First-principles data

When a sheet of As2Se3 (C2/m) (3 layers) is calculated with rev-vdW-DF2, the CBM depth below vacuum is 4.6 eV.

When InBiGaAlSb4(100) (I-4) (9.6 Å thick film) is calculated with HSE03 (remark: doubtful: the cell's symmetry or starting geometry may have kept it from a lower structure), the CBM depth below vacuum is 4.4 eV.